Calculated properties

The neutral point defect Niᵢ in RuNiAl₁₂ in Amm2 (28-atom supercell, elemental reference states) was studied in PBEsol, where its energy of formation equals -0.74 eV.
Within HSE06, CaPtZn₃(110) in Cmcm (slab thickness = 15.4 Å) is found to have a calculated bandgap energy of 0.00 eV.
Within TM, the point defect Au(Cu) in Y₂Rh₃Cu in R-3m (25% Au-doped) is found to have a density of electronic states g(E) within roughly 0.4 eV on either side of the Fermi level of 0.761 states/eV per atom.
The (010) surface of SrYAgSTe2 in Cmcm (21.4 Å film) was studied in HSE06, where its calculated bandgap energy equals 1.73 eV.
Within r2SCAN+rVV10, the point defect Mn(Sb) in Y₈Sb₃Te₄S in R-3m (on 1 of 6 sublattice sites) (remark: doubtful) is found to have a ΔE_sub of 4.55 eV.
Hf₂S₃(010) in C2/m (slab thickness = 21.2 Å) was studied in HSE03 (remark: doubtful: it includes the strain energy of another functional's geometry), where its surface energy equals 0.68 J/m2.
Within PET-OMat-S (machine-learned potential), the point defect Al(Si) in ZrCoSi in P4/nmm (on 1 of 8 sublattice sites) is found to have a ΔE_sub of 1.34 eV.
Within LDA+SOC, TiZr8 in P6/mmm is found to have a density of electronic states g(E) within roughly 0.4 eV on either side of the Fermi level of 1.165 states/eV per atom.
Cs substituting for Rb in RbKAuSb in P21/m (1 in 8) was studied in r²SCAN, where its length of lattice vector a equals 6.349 Å, its b-axis length equals 6.774 Å, its lattice parameter c equals 7.096 Å, its average bond length at the dopant site (15 nearest neighbors) equals 4.014 Å and its volumetric strain based on volume per atom equals 0.877 %.
Within HSE06, In substituting for Ca (site 2 of 3) in SrCa3Hf4O12 in Pm (1 in 6) is found to have a ΔE_sub of 5.36 eV.
Within r2SCAN+SOC, a neutral Sb-on-As antisite (next to 1 Al and 3 Ga) in Ga2Al2AsSb3 in Pm (32-atom cell, from the pure elements) (remark: doubtful: it includes the strain energy of another functional's geometry) is found to have an energy of formation of 0.39 eV.
Within LDA, V3Mo4 in I4/mmm is found to have a calculated bandgap energy of 0.00 eV.
Ti₂NbCN₂ in I4mm was studied in r2SCAN+SOC, where its density of electronic states g(E) within roughly 0.2 eV on either side of the Fermi level equals 0.314 states/eV per atom.
Within HSE12+SOC, LaO₂(010) in Immm (slab thickness = 13.2 Å) is found to have an electron affinity of 0.85 eV.
The point defect Pb(Fe) in KFeO₂ in I-42d (on 1 of 8 sublattice sites) was studied in r2SCAN+rVV10, where its total magnetization of the cell equals 4 μ_B and its maximum spin magnetic moment on a single atom equals 3.656 μ_B.
Fe₃As in P6₃/mmc was studied in LDA, where its density of electronic states g(E) within roughly 0.2 eV on either side of the Fermi level equals 0.983 states/eV per atom, its spin polarisation of the electronic states near the Fermi level equals -17.59 % and its maximum spin magnetic moment on a single atom equals 2.302 μ_B.